DFT-PBEsol gives CdFe2O4 in I41/amd (+2% biaxial strain in the (001) plane) a largest single-site spin moment (m_max) of 3.713 μ_B, an E(ε) − E(0) of 3.060 meV atom⁻¹ and a ⟨σ∥⟩ (tension positive) of 2.272 GPa.
HSEsol gives KMgNiO6I in P312 (+3.6% biaxial strain in the (0001) plane) a largest single-site spin moment (m_max) of 1.712 μ_B.
DFT (r2SCAN) gives CaFeB3O7 in Cmme a largest single-site spin moment (m_max) of 4.150 μ_B.
DFT-PBE predicts that Lu4NiCd in F-43m has a largest single-site spin moment (m_max) of 0.000 μ_B.
LAK predicts that Mg3NiO4 in Pm-3m, no. 221 has a largest single-site spin moment (m_max) of 1.497 μ_B.
DFT (r2SCAN) gives SrTlVO4 in P2_12_12_1, no. 19 a largest single-site spin moment (m_max) of 0.000 μ_B.
PBE+U gives ordered EuCd0.4Zn0.6 in P4/mmm, no. 123 a largest single-site spin moment (m_max) of 6.760 μ_B.
PBE+U predicts that Ba2NiAs2O8 in C2/m, no. 12 has a largest single-site spin moment (m_max) of 1.800 μ_B.
DFT-PBEsol predicts that NiAs-type manganese monoselenide has a largest single-site spin moment (m_max) of 4.052 μ_B.
PBE+U predicts that LiAg2MnO3 in P4_2/mnm, no. 136 has a largest single-site spin moment (m_max) of 3.830 μ_B.
DFT-PBE predicts that V6Mn7Ga13 in R-3m, no. 166 has a largest single-site spin moment (m_max) of 1.640 μ_B.
DFT-PBEsol predicts that CdMnS2 in Cm, no. 8 (uniaxial strain ∥ [100]: +0.8%) has a largest single-site spin moment (m_max) of 4.269 μ_B, an E(ε) − E(0) of 0.195 meV atom⁻¹ and a stress along the uniaxial loading direction (positive for tension) of 0.377 GPa.